Ge5Se6 (C2/m)
functional: r2SCAN meta-GGA
D_calc: 5.521 g/cm3
average nearest-neighbor distance ⟨d_NN⟩: 2.616 Å
lattice parameter a: 6.707 Å
cell parameter along the b axis: 11.75 Å
c-axis length: 6.751 Å
β (conventional cell): 108.8 deg

NbCr3C4 (Pm-3m)
functional: r2SCAN meta-GGA
D_calc: 6.327 g/cm3
average nearest-neighbor distance ⟨d_NN⟩: 2.136 Å
lattice parameter a: 4.271 Å
average distance d_avg from Nb to the 6 nearest atoms: 2.136 Å
average distance d_avg from Cr to the 6 nearest atoms: 2.136 Å

Mn2CoGa (#216), +2.4% isotropic strain within the (001) plane
functional: r2SCAN meta-GGA
D_calc: 7.666 g/cm3
average nearest-neighbor distance ⟨d_NN⟩: 2.562 Å
minimum first-shell distance around Ga: 2.562 Å
longest Ga–X distance (X = first-shell neighbor): 2.562 Å
strain along the (001) plane normal: -3.705 %

AlGa2B6 (#166)
functional: r2SCAN meta-GGA
D_calc: 4.712 g/cm3
average nearest-neighbor distance ⟨d_NN⟩: 1.973 Å
lattice parameter a: 5.261 Å
c-axis length: 10.20 Å
average distance d_avg from Al to the 12 nearest atoms: 2.441 Å
average distance d_avg from Ga to the 12 nearest atoms: 2.444 Å

Ba4ClF7 (#6)
functional: r2SCAN meta-GGA
D_calc: 4.821 g/cm3
average nearest-neighbor distance ⟨d_NN⟩: 2.621 Å
lattice parameter a: 6.914 Å
cell parameter along the b axis: 4.213 Å
c-axis length: 8.487 Å
β (conventional cell): 90.11 deg

HfSeH2 (#160)
functional: DFT (PBEsol)
D_calc: 9.202 g/cm3
average nearest-neighbor distance ⟨d_NN⟩: 2.161 Å
lattice parameter a: 3.452 Å
c-axis length: 13.61 Å
⟨d⟩ from the Se site to its 14 NNs: 2.850 Å

YO (P63/mmc)
functional: r2SCAN meta-GGA
D_calc: 6.201 g/cm3
average nearest-neighbor distance ⟨d_NN⟩: 2.413 Å
lattice parameter a: 3.382 Å
c-axis length: 5.672 Å
⟨d⟩ from the Y site to its 6 NNs: 2.413 Å

Li2ZnSiS2Se2 (#5)
functional: HSE06 hybrid DFT
D_calc: 3.293 g/cm3
average nearest-neighbor distance ⟨d_NN⟩: 2.271 Å
lattice parameter a: 12.65 Å
cell parameter along the b axis: 5.380 Å
c-axis length: 5.358 Å
β (conventional cell): 114.3 deg

Bi4Se3 (#166)
functional: r2SCAN+D3(BJ)
D_calc: 8.256 g/cm3
average nearest-neighbor distance ⟨d_NN⟩: 2.940 Å
lattice parameter a: 4.260 Å
average first-shell bond length around the Bi site: 2.989 Å

Li2ReBr4Cl2 (#2)
functional: r2SCAN+rVV10
remark: not the ground state
D_calc: 4.509 g/cm3
average nearest-neighbor distance ⟨d_NN⟩: 2.475 Å
lattice parameter a: 6.410 Å
cell parameter along the b axis: 6.439 Å
c-axis length: 7.078 Å
average distance d_avg from Cl to the 3 nearest atoms: 2.481 Å

Ta4MoW5 (#123)
functional: r2SCAN meta-GGA
D_calc: 17.43 g/cm3
average nearest-neighbor distance ⟨d_NN⟩: 2.772 Å
lattice parameter a: 3.209 Å
c-axis length: 16.09 Å
⟨d⟩ from the Mo site to its 8 NNs: 2.747 Å

fluorite-type SrCl2, -2.4% strain applied along the [110] axis
functional: HSE06+D3
D_calc: 3.127 g/cm3
average nearest-neighbor distance ⟨d_NN⟩: 2.987 Å
minimum first-shell distance around Cl: 2.987 Å
longest Cl–X distance (X = first-shell neighbor): 3.039 Å
mean transverse strain ε_trans: 0.906 %
experiment: unstrained SrCl2 (fluorite, Fm-3m): density 3.052 g/cm³ (300 K, X-ray)

Cu2CdSiSe2Te2 (C2)
functional: DFT (PBEsol)
D_calc: 5.771 g/cm3
average nearest-neighbor distance ⟨d_NN⟩: 2.438 Å
lattice parameter a: 12.62 Å
cell parameter along the b axis: 5.897 Å
c-axis length: 5.883 Å
β (conventional cell): 116.5 deg

LaScO3 (#194)
functional: r2SCAN meta-GGA
D_calc: 5.105 g/cm3
average nearest-neighbor distance ⟨d_NN⟩: 2.131 Å
lattice parameter a: 3.759 Å
c-axis length: 12.33 Å
⟨d⟩ from the Sc site to its 5 NNs: 2.111 Å
experiment: LaScO3 (perovskite, Pnma): density 5.786 g/cm³ (from unit-cell volume)

K2NaNbO8 (#121)
functional: r2SCAN meta-GGA
D_calc: 3.203 g/cm3
average nearest-neighbor distance ⟨d_NN⟩: 1.810 Å
lattice parameter a: 6.686 Å
c-axis length: 7.471 Å
⟨d⟩ from the Nb site to its 8 NNs: 2.031 Å

CuScSi2O6 (#155)
functional: r2SCAN meta-GGA
D_calc: 5.080 g/cm3
average nearest-neighbor distance ⟨d_NN⟩: 1.845 Å
lattice parameter a: 4.932 Å
c-axis length: 12.13 Å
⟨d⟩ from the Sc site to its 3 NNs: 2.044 Å

Y3PdLiAg (#139)
functional: r2SCAN meta-GGA
D_calc: 5.796 g/cm3
average nearest-neighbor distance ⟨d_NN⟩: 3.078 Å
lattice parameter a: 5.073 Å
c-axis length: 21.73 Å
average distance d_avg from Ag to the 8 nearest atoms: 3.156 Å
average distance d_avg from Li to the 8 nearest atoms: 3.155 Å

Cs2PbZn2Se3S (#8)
functional: HSE06 hybrid DFT
D_calc: 5.263 g/cm3
average nearest-neighbor distance ⟨d_NN⟩: 2.766 Å
cell parameter along the b axis: 4.232 Å
c-axis length: 8.469 Å
β (conventional cell): 110.0 deg
⟨d⟩ from the Pb site to its 10 NNs: 3.296 Å

Pt5GaP (#123)
functional: r2SCAN meta-GGA
D_calc: 16.94 g/cm3
average nearest-neighbor distance ⟨d_NN⟩: 2.528 Å
lattice parameter a: 3.913 Å
c-axis length: 6.888 Å
⟨d⟩ from the Ga site to its 12 NNs: 2.787 Å
experiment: a = 3.897, c = 6.651 Å (tetragonal)

In3Al2Sb5 (Imm2)
functional: r2SCAN meta-GGA
D_calc: 5.110 g/cm3
average nearest-neighbor distance ⟨d_NN⟩: 2.724 Å
lattice parameter a: 4.525 Å
cell parameter along the b axis: 22.61 Å
c-axis length: 6.399 Å
⟨d⟩ from the Sb site to its 4 NNs: 2.772 Å

YSn (#63)
functional: r2SCAN meta-GGA
D_calc: 6.258 g/cm3
average nearest-neighbor distance ⟨d_NN⟩: 3.066 Å
lattice parameter a: 4.491 Å
cell parameter along the b axis: 11.42 Å
c-axis length: 4.295 Å
⟨d⟩ from the Sn site to its 9 NNs: 3.178 Å

InGa4AlSb6 (#156)
functional: r2SCAN meta-GGA
D_calc: 5.316 g/cm3
average nearest-neighbor distance ⟨d_NN⟩: 2.676 Å
lattice parameter a: 4.375 Å
c-axis length: 21.69 Å
⟨d⟩ from the Sb site to its 4 NNs: 2.691 Å

Sc6SnSi2Te3 (#12)
functional: r2SCAN meta-GGA
D_calc: 4.760 g/cm3
average nearest-neighbor distance ⟨d_NN⟩: 2.798 Å
lattice parameter a: 7.026 Å
cell parameter along the b axis: 12.16 Å
c-axis length: 7.151 Å
β (conventional cell): 109.1 deg

Cd2Zn5Te7 (R3m)
functional: r2SCAN meta-GGA
D_calc: 5.634 g/cm3
average nearest-neighbor distance ⟨d_NN⟩: 2.673 Å
lattice parameter a: 4.398 Å
c-axis length: 76.28 Å
⟨d⟩ from the Te site to its 4 NNs: 2.706 Å

Sr3In2O5Se (#123)
functional: HSE06 hybrid DFT
D_calc: 5.647 g/cm3
average nearest-neighbor distance ⟨d_NN⟩: 2.365 Å
lattice parameter a: 4.144 Å
c-axis length: 11.16 Å
average first-shell bond length around the Sr site: 2.853 Å

LiBeAs (#194)
functional: r2SCAN meta-GGA
D_calc: 3.238 g/cm3
average nearest-neighbor distance ⟨d_NN⟩: 2.409 Å
lattice parameter a: 3.757 Å
c-axis length: 7.623 Å
⟨d⟩ from the As site to its 3 NNs: 2.169 Å
experiment: LiBeAs (ZrSiS type, P4/nmm): density 3.41 g/cm³ (single crystal)

AlPt2In (#25)
functional: r2SCAN meta-GGA
D_calc: 11.98 g/cm3
average nearest-neighbor distance ⟨d_NN⟩: 2.586 Å
lattice parameter a: 2.861 Å
cell parameter along the b axis: 3.864 Å
c-axis length: 6.670 Å
⟨d⟩ from the Al site to its 12 NNs: 3.017 Å

TiNiGe (#187)
functional: r2SCAN meta-GGA
D_calc: 7.260 g/cm3
average nearest-neighbor distance ⟨d_NN⟩: 2.469 Å
lattice parameter a: 4.036 Å
c-axis length: 2.906 Å
⟨d⟩ from the Ni site to its 3 NNs: 2.330 Å
experiment: TiNiGe (NiTiSi type, Pnma): density 7.11 g/cm³ (293 K, X-ray density, X-ray diffraction)

Cu3Ga (#221)
functional: r2SCAN meta-GGA
D_calc: 8.899 g/cm3
average nearest-neighbor distance ⟨d_NN⟩: 2.580 Å
lattice parameter a: 3.649 Å
⟨d⟩ from the Ga site to its 12 NNs: 2.580 Å

Ga4P3Bi (#215)
functional: r2SCAN meta-GGA
D_calc: 5.298 g/cm3
average nearest-neighbor distance ⟨d_NN⟩: 2.433 Å
lattice parameter a: 5.668 Å
⟨d⟩ from the Bi site to its 4 NNs: 2.604 Å

Zn2HgSnS4 (Pmm2)
functional: r2SCAN meta-GGA
D_calc: 6.178 g/cm3
average nearest-neighbor distance ⟨d_NN⟩: 2.552 Å
lattice parameter a: 3.731 Å
cell parameter along the b axis: 5.377 Å
c-axis length: 7.748 Å
average distance d_avg from Zn to the 6 nearest atoms: 2.591 Å

Mg2CdZnTe3Se (#25)
functional: r2SCAN meta-GGA
D_calc: 4.622 g/cm3
average nearest-neighbor distance ⟨d_NN⟩: 2.651 Å
lattice parameter a: 4.422 Å
cell parameter along the b axis: 8.981 Å
c-axis length: 6.224 Å
average distance d_avg from Te to the 4 nearest atoms: 2.772 Å